Simulation summary

Within DFT (r2SCAN), LuHfNbO₆ [Cm] is found to have an E_form of -3.45 eV per atom.